Simulation summary

When an ordered monolayer of the sulfonic acid C18H38O3S (R-SO3H → RSO3* + ½ H2, R = octadecyl) on adsorbate-free Al(111) surface (4.84 molecules per nm², 1 per cell) is calculated with r2SCAN+rVV10 on rev-vdW-DF2 geometries (remark: this kind of calculation missed its lab check; such changes were mostly too negative; a thicker slab binds a little more weakly), the change in work function on coating is -2.06 eV.

We ran optB88-vdW on rev-vdW-DF2 geometries on an ordered monolayer of the amine C4H11N (R-NH2 → RNH2*, R = butyl) on clean RuO2(110) (3.4 molecules per nm², 2 per cell) (remark: this kind of calculation missed its lab check; r2SCAN+rVV10's magnetism here may be an artefact; such changes were mostly too negative; noisy by about 0.05 eV; without spin, though the layer may be magnetic) and found that its change in work function on coating is -1.98 eV.